Calculated properties

With rev-vdW-DF2, we obtain for MgAl2SnO6 [P-3m1] (at 3 GPa) an onset of strong absorption (10 per μm) of 4.709 eV, a reflectance at 589 nm of 9.480 %, a refractive index at 589 nm of 1.873, an extinction coefficient at 589 nm of 0.147, a refractive index at 193 nm of 2.112 and an extinction coefficient at 193 nm of 0.326.

With DFT-PBEsol, we obtain for orthorhombic N2NbTiZr2 [Amm2] (at the lattice parameters of HfZr2TiN2) a reflectance at 589 nm of 52.21 %, a refractive index at 589 nm of 3.371, an extinction coefficient at 589 nm of 3.018, a refractive index at 193 nm of 1.703 and an extinction coefficient at 193 nm of 2.152.

With DFT-HSE06, we obtain for hexagonal CN [P-6m2] a density of states within about 0.2 eV of the Fermi level of 0.117 states/eV per atom.

Calculations on trigonal HMgRaSb [P3m1] with DFT-HSE06 yield a calculated band gap of 2.33 eV.

Calculations on monoclinic Ge4SSeTe2 [C2/m] with DFT-PBEsol yield a volume of 22.8 Å³ per atom.

Calculations on tetragonal F5In2Pd [P4/mmm] with DFT-PBEsol (remark: doubtful: the k-mesh, or the interpolation on it, may be too coarse) yield a reflectance at 589 nm of 5.576 %, a refractive index at 589 nm of 1.613 and an extinction coefficient at 589 nm of 0.069.

Calculations on tetragonal ordered BeS0.5Se0.5 [I-42d] (-1% biaxial strain parallel to (100)) with PET-OMAD-S (machine-learned potential) yield an energy relative to the unstrained cell of 1.365 meV/atom and a mean in-plane stress, positive in tension of -1.482 GPa.

With HSE06+D3, we obtain for Hf3S5Se [Cm] a shortest distance from Hf to its first shell of neighbours of 2.521 Å and a longest distance from Hf to its first shell of neighbours of 2.661 Å.

Calculations on cubic BaNiO6SbSr [F-43m] with SevenNet-0 (machine-learned potential) yield a volume of 13.4 Å³ per atom.

Calculations on Nb7Ge [I4/mmm] with PET-OMat-S (machine-learned potential) yield a shear modulus (Hill average) of 30.69 GPa, a Young's modulus (Hill average) of 86.41 GPa, an elastic constant C11 of 204.9 GPa, an elastic constant C12 of 134.0 GPa, an elastic constant C13 of 134.7 GPa and an elastic constant C33 of 189.8 GPa.

Calculations on tetragonal In2MgPd5 [I4/mmm] with DFT-r2SCAN yield a calculated band gap of 0.00 eV.

With MS1, we obtain for InGeP [R3m] a formation energy of 0.12 eV per atom.

Calculations on C16 Al2Cu (uniaxial [100] strain of -0.75%) with DFT (LDA) yield a density of states within about 0.2 eV of the Fermi level of 0.337 states/eV per atom, an energy relative to the unstrained cell of 0.353 meV/atom and a uniaxial stress, positive in tension of -1.254 GPa.

Calculations on monoclinic O8S2Sn [C2/m] (at 2 GPa) with r2SCAN+rVV10 yield a volume of 11.8 Å³ per atom.

With DFT-HSE06, we obtain for Pd3Ni3GeSi5 [P4mm] (-3.6% uniaxial strain along [110]) a calculated band gap of 0.00 eV.

Calculations on α-tin (+1.5% shear deformation between [001] and [110]) with SCAN yield a calculated band gap of 0.00 eV. Experiment gives unstrained Sn (α, Fd-3m) a band gap of 0.0 eV (0 K).

Calculations on tetragonal Ba2CuF2O2 [I4/mmm] (at 4 GPa) with DFT-HSE06 yield a calculated band gap of 0.00 eV.

With DFT-PBEsol, we obtain for hexagonal MnNi5 [P-62m] (-1.5% biaxial strain parallel to (0001)) a volume of 10.4 Å³ per atom.

With GFN1-xTB (tight binding), we obtain for SnPb3Se2Te2 [Cmmm] a bulk modulus of 97 GPa.

With PET-OMat-S (machine-learned potential), we obtain for trigonal NaRhS2 [P-3m1] a shear modulus (Hill average) of 34.32 GPa, a Young's modulus (Hill average) of 88.11 GPa, an elastic constant C11 of 143.1 GPa, an elastic constant C12 of 51.30 GPa, an elastic constant C13 of 37.45 GPa and an elastic constant C33 of 90.92 GPa.

Calculations on HfV3C3Si [R3m] with MACE-MPA-0 (machine-learned potential) yield a shear modulus (Hill average) of 96.43 GPa, a Young's modulus (Hill average) of 249.1 GPa, an elastic constant C11 of 344.5 GPa, an elastic constant C12 of 124.4 GPa, an elastic constant C13 of 134.4 GPa and an elastic constant C33 of 316.5 GPa.

With HSE06+D3(BJ), we obtain for orthorhombic C2N2O3 [Pnma] a lowest optical phonon at the zone centre (negative if imaginary) of 24.79 cm⁻¹.

Calculations on rhombohedral ordered Al0.5Ga1.5O3 [R3] with DFT-r2SCAN yield an electron effective mass of 0.29 electron masses.

With DFT-PBEsol, we obtain for tetragonal CoNiPt6 [P4/mmm] a density of 19.10 g/cm³, a mean distance to the nearest neighbour of 2.701 Å, a lattice constant a of 3.824 Å, a lattice constant c of 7.657 Å and a mean distance from the Co site to its 12 nearest neighbours of 2.702 Å.